Task: estimate the DFT-PBEsol result for Ga3AsPN in P21.
Answer: energy of mixing from Ga3P2N and Ga3As2N in the Cmc21 structure 2.521 meV/atom

Q: What does HSEsol give for a (010) slab of GeSi5 in Imm2 (11.6 Å slab, dangling bonds saturated with H)?
A: The electron affinity is 3.49 eV.

Q: What does DFT-PBEsol give for a neutral Ti interstitial in Ag2Ti3TeP6O24 in R3 (36-atom cell)?
A: The net spin moment of the cell is 4 μB.

Task: estimate the HSE06@PBE result for a (010) slab of monoclinic ZrLi2O3 in C2/c (slab thickness = 4.5 Å).
Answer: electron affinity 2.22 eV

Task: estimate the DFT-PBEsol result for a (11-20) slab of WZ AlAs (slab thickness = 12.0 Å).
Answer: electron affinity 3.93 eV
In experiments on AlAs (zincblende, F-43m), the electron affinity is 3.5 eV (298 K).

Q: What does DFT-PBEsol give for a (0001) slab of beta-Si3N4 (slab thickness = 7.3 Å)?
A: The surface energy is 2.90 J/m2.
Experiment gives Si3N4 (phase not stated) a mean surface energy of 1.8 J/m² (clean powder).

Q: What does MACE-MPA-0 (machine-learned potential) give for SnHf3O8 in Fmm2 (remark: doubtful: this method may have relaxed the cell to another structure than the given one)?
A: The volume is 11.5 Å³/atom.

Task: estimate the r2SCAN+rVV10 result for a (010) slab of Al2Ni2CoTi in Amm2 (slab thickness = 8.1 Å).
Answer: calculated band gap 0.00 eV